Task: estimate the r2SCAN+rVV10 result for beryllium and hafnium co-doped GaN, hexagonal BN-like polymorph with planarity enforced, 8.33% and 8.33% of cation sites respectively (fully relaxed, single Ga40Be4Hf4N48 SQS).
Answer: volume per cation site 22.33 Å³ and c/a ratio 1.440

Task: estimate the r2SCAN+rVV10 result for HfO2 (polar orthorhombic, No. 29) doped with Sr and Ta on 6.25% and 12.5% of the cation sites respectively (mechanically free, single SQS configuration Hf26Ta4Sr2O64, uniform polarization flip, spacer layers turn polar and polar layers turn into spacers).
Answer: volume per cation site (at the transition state) 35.53 Å³ and computed band gap (at the transition state) 4.30 eV

Q: What does r2SCAN+rVV10 give for antipolar orthorhombic (Pbca) HfO2 with Ce on 12.5% of the cation sites (clamped to the polar phase's (111) plane at 0% biaxial strain, in its own lowest orientation, one quasi-random Hf28Ce4O64 cell)?
A: The volume per cation site is 34.04 Å³ and the mean in-plane stress (positive if tensile) is 1.3 GPa.

Q: What does r2SCAN+rVV10 give for the polar Pca2₁ phase of Hf0.5Zr0.5O2 with 12.5 cat.% Y and F on 6.25% of anion sites (stress-free, one Hf14Zr14Y4O60F4 SQS, homogeneous ferroelectric reversal along the tetragonal-mediated path) (remark: the tetragonal structure is distorted)?
A: The volume per cation site (at the transition state) is 34.30 Å³ and the computed band gap (at the transition state) is 4.71 eV.

Task: estimate the r2SCAN+rVV10 result for Hf0.5Zr0.5O2 in the polar orthorhombic Pca2_1 structure with Se substituted on 6.25% of the anion sites (fully relaxed, single Hf16Zr16O60Se4 SQS).
Answer: volume per cation site 34.98 Å³ and mean polar displacement of the anions from their fluorite sites 0.302 Å

Task: estimate the r2SCAN+rVV10 result for orthorhombic (oIII, Pca2_1) ZrO2 with 3.12% of its oxygen sites left vacant without charge compensation (biaxially strained (-2%) (111) film, Zr32O62 cell, single-domain reversal with the polar and non-polar spacer layers swapping roles).
Answer: volume per cation site (at the transition state) 33.42 Å³ and computed band gap (at the transition state) 1.44 eV

Task: estimate the r2SCAN+rVV10 result for wurtzite AlN co-doped with Zn (4.17% of cation sites) and Sn (4.17% of cation sites) (0 GPa, one Al44Zn2Sn2N48 quasirandom supercell, lowest of the unconstrained ferroelectric switching paths found, 48 formula units).
Answer: volume per cation site (at the transition state) 21.62 Å³, c/a ratio (at the transition state) 1.620 and computed band gap (at the transition state) 3.54 eV

Task: estimate the r2SCAN+rVV10 result for anion-doped polar o-ZrO2 with 3.12% of the anion sites occupied by N and 1.56% of the O sites vacant as charge compensation (biaxially strained (0%) (111) film, Zr32O61N2 cell, single-domain polarization reversal passing through the tetragonal phase).
Answer: volume per cation site (at the transition state) 33.95 Å³ and computed band gap (at the transition state) 3.77 eV

Q: What does r2SCAN+rVV10 give for polar orthorhombic (Pca21) HfO2 with Mg on 6.25% of the cation sites and Ta on 12.5% of the cation sites (stress-free, one quasi-random Hf26Ta4Mg2O64 cell, uniform polarization reversal with the polar and spacer layers swapping roles)?
A: The volume per cation site (at the transition state) is 34.72 Å³ and the computed band gap (at the transition state) is 4.39 eV.

Q: What does r2SCAN+rVV10 give for Sr-doped antipolar orthorhombic Pbca Hf0.5Zr0.5O2 with 6.25% Sr on the cation sites and 3.12% charge-compensating O vacancies on the O sites (epitaxially strained to the (001) plane of the polar phase at +2% biaxial strain, in its own lowest-energy orientation, single Hf15Zr15Sr2O62 SQS)?
A: The volume per cation site is 34.28 Å³ and the mean in-plane stress (positive if tensile) is 5.1 GPa.

Task: estimate the r2SCAN+rVV10 result for Tb-doped antipolar orthorhombic Pbca Hf0.5Zr0.5O2 with 12.5% Tb on the cation sites and 3.12% charge-compensating O vacancies on the O sites (fully relaxed, single Hf14Zr14Tb4O62 SQS).
Answer: volume per cation site 34.22 Å³

Task: estimate the r2SCAN+rVV10 result for the tetragonal polymorph of HfO2 (P42/nmc) with 6.25% of its cation sites taken by Ca and 12.5% by Nb (fully relaxed, single Hf26Nb4Ca2O64 SQS) (remark: the tetragonal cell is distorted, and is tetragonal only on average).
Answer: volume per cation site 33.74 Å³